{"compound": "cubic ZrN", "system": "uniaxial [110] strain of +1%", "method": "vdW-DF2", "density of states within about 0.2 eV of the Fermi level [states/eV per atom]": 0.375, "mean Fermi velocity [10⁵ m/s]": 9.247, "energy relative to the unstrained cell [meV/atom]": 1.073, "uniaxial stress, positive in tension [GPa]": 2.704}
{"compound": "orthorhombic Si2GeSn", "space_group": "Pmm2", "system": "ε_biax = +2.25% in the (001) plane", "method": "rev-vdW-DF2", "volume [Å³ per atom]": 25.5}